{"compound": "ordered PdGe0.5Si0.5", "space_group": "Pmn21", "method": "PBEsol", "formation energy [eV per atom]": -0.56}
{"compound": "HfTaSe4", "space_group": "P2/m", "method": "LDA", "remark": "doubtful: it includes the strain energy of another functional's geometry", "formation energy [eV per atom]": -1.07}
{"compound": "PbCdSSe", "space_group": "P3m1", "method": "PBE", "formation energy [eV per atom]": -0.48}
{"compound": "ScZr2TaO8", "space_group": "I-4", "method": "SevenNet-l3i5+D3(BJ) (machine-learned potential)", "formation energy [eV per atom]": -3.27}
{"compound": "Al3PAsSb", "space_group": "P3m1", "method": "PBE+D3(BJ)", "formation energy [eV per atom]": -0.30}
{"compound": "ordered W0.5Mo0.5Si2", "space_group": "C2/m", "method": "revPBE", "remark": "doubtful: it includes the strain energy of another functional's geometry", "formation energy [eV per atom]": -0.38}
{"compound": "hafnium platinum germanide (HfPtGe2)", "space_group": "Pmn21", "method": "PBEsol", "remark": "doubtful: it includes the strain energy of another functional's geometry", "formation energy [eV per atom]": -0.53}
{"compound": "intermetallic ZrRuV", "space_group": "P-62m", "method": "r²SCAN", "formation energy [eV per atom]": -0.19}
{"compound": "vacancy-ordered double perovskite Rb2TiCl6", "space_group": "Fm-3m", "method": "PET-OMat-S (machine-learned potential)", "formation energy [eV per atom]": -2.00, "measured": "formation enthalpy = -1767 kJ/mol"}
{"compound": "rubidium zinc chloride (RbZnCl3)", "space_group": "P63/mmc", "method": "optB88-vdW", "formation energy [eV per atom]": -1.87}
{"compound": "intermetallic PdPtSn8", "space_group": "C222", "method": "PET-OMat-S (machine-learned potential)", "formation energy [eV per atom]": -0.26}
{"compound": "Ga4Al2P5N", "space_group": "C2", "method": "PET-OMAD-S+D3(BJ) (machine-learned potential)", "formation energy [eV per atom]": -0.45}
{"compound": "CoPtNi", "space_group": "P3m1", "method": "r²SCAN", "remark": "doubtful: it includes the strain energy of another functional's geometry", "formation energy [eV per atom]": -0.01}
{"compound": "ordered Mg0.5Zn0.5O", "space_group": "Pmc21", "method": "PBEsol", "formation energy [eV per atom]": -2.11}
{"compound": "intermetallic FeCoPtNi", "space_group": "Pmmm", "method": "PET-OMat-S (machine-learned potential)", "formation energy [eV per atom]": -0.15}
{"compound": "SnGe2Si3C6", "space_group": "P-62m", "method": "rVV10", "formation energy [eV per atom]": 0.67}
{"compound": "BaSrTiNbO6", "space_group": "Pmmm", "method": "LDA", "remark": "doubtful: it includes the strain energy of another functional's geometry", "formation energy [eV per atom]": -3.36}
{"compound": "cubic CsPbCl3", "space_group": "Pm-3m", "method": "PBE", "formation energy [eV per atom]": -1.57}
{"compound": "zirconium tantalum carbide (ZrTa4C5)", "space_group": "C2/m", "method": "PBEsol", "formation energy [eV per atom]": -0.76}
{"compound": "ordered In0.5Ga0.5Bi", "space_group": "P3m1", "method": "PBE", "remark": "doubtful: it includes the strain energy of another functional's geometry", "formation energy [eV per atom]": 0.05}
{"compound": "ordered Sn0.5Si2.5C", "space_group": "Cm", "method": "PET-OMAD-S (machine-learned potential)", "formation energy [eV per atom]": 0.28}
{"compound": "SnGe5C6", "space_group": "P31m", "method": "PET-OMAD-S+D3(BJ) (machine-learned potential)", "formation energy [eV per atom]": 0.42}
{"compound": "Hg8Se3STe4", "space_group": "P3m1", "method": "PBE", "remark": "doubtful: it includes the strain energy of another functional's geometry", "formation energy [eV per atom]": -0.17}
{"compound": "strontium zirconium ruthenium oxide (Sr2ZrRuO6)", "space_group": "P4/mmm", "method": "LDA", "remark": "doubtful: it includes the strain energy of another functional's geometry", "formation energy [eV per atom]": -2.93}
{"compound": "indium gallium aluminum arsenide (InGaAlAs3)", "space_group": "P3m1", "method": "r²SCAN", "formation energy [eV per atom]": -0.47}
{"compound": "Ga3P2As", "space_group": "P3m1", "method": "PET-MAD-S 1.6 (machine-learned potential)", "formation energy [eV per atom]": -0.49}
{"compound": "ordered Si0.75Ge0.25O2", "space_group": "C2", "method": "MACE-MPA-0 (machine-learned potential)", "formation energy [eV per atom]": -2.68}
{"compound": "Y4PS3", "space_group": "Pm-3m", "method": "PBE", "formation energy [eV per atom]": -1.97}
{"compound": "intermetallic TlZn3", "space_group": "Immm", "method": "PBEsol", "formation energy [eV per atom]": 0.23}
{"compound": "AgI", "space_group": "Fm-3m", "method": "LDA", "remark": "doubtful: it includes the strain energy of another functional's geometry", "formation energy [eV per atom]": -0.44, "measured": "AgI (phase not stated): formation enthalpy = -61.8 kJ/mol, or -0.32 eV/atom (298 K)"}
{"compound": "GaAlNP", "space_group": "R3m", "method": "MACE-MPA-0 (machine-learned potential)", "formation energy [eV per atom]": -0.46}
{"compound": "HfPt2Se5Te", "space_group": "Cm", "method": "r2SCAN+D3(BJ)", "formation energy [eV per atom]": -0.71}